Simulation summary

Calculations on MoSeTe [P63mc] with PBE0 (remark: doubtful: it includes the strain energy of another functional's geometry) yield a configurational energy (P-6m2 ordering taken as zero) of -7.831 meV atom⁻¹.